Computed values

[rev-vdW-DF2] reaction MoH2Cp2* → MoH2(cyclo[CCHCHCHCH])(Cp)* + H* on Mo(110) (remark: this method missed its lab check; it probably has a faster way to split): energy of the transition state relative to the gas-phase reactant = -3.67 eV